First-principles data

Q: What does r2SCAN+rVV10 give for the reaction O-[C4H12NSi]* + MoCl5 → O-MoCl4* + [C4H12NSi]Cl at a full inhibitor layer of bis(dimethylamino)dimethylsilane (bound by SiMe2(NMe2)2 + H* → SiC4H12N* + C2H7N; 2.1 per nm²), less one molecule per cell, on amorphous SiO2 surface with an OH density of 4.1 nm⁻² (1.45 nm² surface unit cell) (remark: one patch of a glass that a learned potential made; the reference layer relaxed to a lower form; the slab has a lower form)?
A: The Bader net atomic charge of the reacting O at the saddle point is -1.51 e, the Bader net atomic charge of the reacting Si at the saddle point is 2.99 e, the Bader net atomic charge of the reacting Mo at the saddle point is 2.13 e and the Bader net atomic charge of the reacting Cl at the saddle point is -0.61 e.